compound & system & functional & remark & result \\
\hline
clean W(110) surface & reaction ZrCp(NMe2)3 → C11H22N3Zr* + H* (by C-H scission; ZrCp(NMe2)3 = (cyclopentadienyl)tris(dimethylamido)zirconium) at a full inhibitor layer of (dimethylamino)trimethylsilane (bound by SiMe3(NMe2) → SiC5H14N* + ½ H2; 2.0 per nm²), less one molecule per cell,, surface cell area 1.48 nm², p = 10 Pa & transition-state theory on rev-vdW-DF2//r²SCAN+rVV10 & not checked against measurements; an unconfirmed saddle; with estimated vibrations & Arrhenius activation energy of the reaction from the adsorbed state (250 °C) 0.42 eV; log10 of the rate constant of the reaction from the adsorbed state in s⁻¹ (250 °C) 9.0; log10 of the reverse rate constant in s⁻¹ (250 °C) 6.3; log10 of the reaction probability per collision (250 °C) 0.0 \\
OH-terminated amorphous HfO$_{2}$ (6.7 OH nm⁻²) & reaction O-H* + Hf(MeCp)2Me(OMe) → O-Hf(MeCp)2(OMe)* + CH4 (Hf(MeCp)2Me(OMe) = methoxo(methyl)bis(methylcyclopentadienyl)hafnium) at a full inhibitor layer of ethanol (bound by EtOH + OH* → C2H5O* + H2O; 5.9 per nm²), less one molecule per cell,, surface cell area 1.19 nm², p = 10 Pa & transition-state theory on r²SCAN+rVV10 & not checked against measurements; a spectator ligand has slipped on or left its metal; one patch of a glass that a learned potential made; with estimated vibrations & Arrhenius activation energy of the reaction from the adsorbed state (250 °C) 2.45 eV; log10 of the prefactor of the reaction from the adsorbed state in s⁻¹ (250 °C) 10.1; log10 of the rate constant of the reaction from the adsorbed state in s⁻¹ (250 °C) -13.5; log10 of the reverse rate constant in s⁻¹ (250 °C) -4.9; log10 of the reaction probability per collision (250 °C) -24.2 \\
clean Ru(0001) surface & reaction Ru(acac)3 → Ru(acac)2* + acac* (Ru(acac)3 = tris(acetylacetonato)ruthenium) at a full inhibitor layer of (dimethylamino)trimethylsilane (bound by SiMe3(NMe2) → SiC5H14N* + ½ H2; 1.9 per nm²), less one molecule per cell,, surface cell area 1.57 nm², p = 10 Pa & transition-state theory on rev-vdW-DF2//r²SCAN+rVV10 & not checked against measurements; with estimated vibrations & Arrhenius activation energy of the reaction from the adsorbed state (250 °C) 0.50 eV; log10 of the rate constant of the reaction from the adsorbed state in s⁻¹ (250 °C) 8.3; log10 of the reverse rate constant in s⁻¹ (250 °C) -1.3; log10 of the forward rate per site in s⁻¹, ignoring the reverse reaction (250 °C) -2.8 \\
clean TiN(100) & reaction Ru(EtCp)(NC4H4) → C11H12NRu* + H* (by C-H scission, on the surface's metal atoms; Ru(EtCp)(NC4H4) = (ethylcyclopentadienyl)(pyrrolyl)ruthenium) at a full inhibitor layer of bis(dimethylamino)dimethylsilane (bound by SiMe2(NMe2)2 → SiC4H12N* + C2H6N*; 1.1 per nm²), surface cell area 1.78 nm², p = 10 Pa & transition-state theory on optB88-vdW//r²SCAN+rVV10 & not checked against measurements; an unconfirmed saddle; its electronic state is in doubt; with estimated vibrations & Arrhenius activation energy of the reaction from the adsorbed state (250 °C) 1.61 eV; log10 of the rate constant of the reaction from the adsorbed state in s⁻¹ (250 °C) -2.4 \\
amorphous SiO2 with 4.1 OH per nm² & reaction RuCpEt(CO)2 → Ru(C5H5)Et(CO)* + CO (RuCpEt(CO)2 = dicarbonyl(cyclopentadienyl)(ethyl)ruthenium) at a full inhibitor layer of acetic acid (bound by AcOH + OH* → C2H3O2* + H2O; 3.4 per nm²), 1.45 nm² cell, gas at 10 Pa & transition-state theory on optB88-vdW//r²SCAN+rVV10 & not checked against measurements; an unconfirmed saddle; one patch of a glass that a learned potential made; the slab has a lower form; with estimated vibrations & Arrhenius activation energy of the reaction from the adsorbed state (250 °C) 2.21 eV; log10 of the rate constant of the reaction from the adsorbed state in s⁻¹ (250 °C) -8.2; log10 of the reverse rate constant in s⁻¹ (250 °C) 10.7; log10 of the reaction probability per collision (250 °C) -18.2 \\
OH-terminated amorphous Al$_{2}$O$_{3}$ (7.2 OH nm⁻²) & reaction [C8H18O3P]* + Mo(CO)6 → [C8H18O3P]Mo(CO)5* + CO at a full inhibitor layer of octylphosphonic acid (bound by OctPO3H2 → OctPO3H2*; 4.5 per nm²), less one molecule per cell,, surface cell area 1.11 nm², p = 10 Pa & transition-state theory on ωB97M-V//r²SCAN+rVV10 & not checked against measurements; one patch of a glass that a learned potential made; the reference layer relaxed to a lower form; the slab has a lower form; with estimated vibrations & Arrhenius activation energy of the reaction from the adsorbed state (250 °C) 1.63 eV; log10 of the rate constant of the reaction from the adsorbed state in s⁻¹ (250 °C) -3.4; log10 of the reverse rate constant in s⁻¹ (250 °C) 10.0; log10 of the reaction probability per collision (250 °C) -14.3 \\
hydroxyl-covered hexagonal La$_{2}$O$_{3}$(0001) (OH coverage 10.0 nm⁻²) & reaction [C4H9S]* + MoO2Cl2 → Cl* + [C4H9S]MoO2Cl at a full inhibitor layer of butanethiol (bound by BuSH + OH* → C4H9S* + H2O; 5.8 per nm²), less one molecule per cell,, surface cell area 1.20 nm², p = 10 Pa & transition-state theory on rev-vdW-DF2//r²SCAN+rVV10 & not checked against measurements; from a constrained structure, not a true saddle; other bonds change too; the products lie above the transition state; the slab has a lower form; the surface has many forms, and lower ones may exist; with estimated vibrations & Arrhenius activation energy of the reaction from the adsorbed state (400 °C) 0.22 eV; log10 of the rate constant of the reaction from the adsorbed state in s⁻¹ (400 °C) 9.6; log10 of the reaction probability per collision (400 °C) -4.2 \\
clean Cu(111) surface & reaction C4H7O2* + H2 → nPrCOOH + H* at a full inhibitor layer of butanoic acid (bound by nPrCOOH → C4H7O2* + ½ H2; 6.1 per nm²), surface cell area 1.48 nm², p = 10 Pa & transition-state theory on r²SCAN+rVV10 & this method missed its lab check on layers' densities and losses & Arrhenius activation energy of the reaction from the adsorbed state (250 °C) 0.64 eV; log10 of the prefactor of the reaction from the adsorbed state in s⁻¹ (250 °C) 12.9; log10 of the rate constant of the reaction from the adsorbed state in s⁻¹ (250 °C) 6.8; log10 of the reverse rate constant in s⁻¹ (250 °C) 7.3; Arrhenius activation energy of desorption of the gaseous product (250 °C) 0.56 eV; log10 of the prefactor of desorption of the gaseous product in s⁻¹ (250 °C) 18.3 \\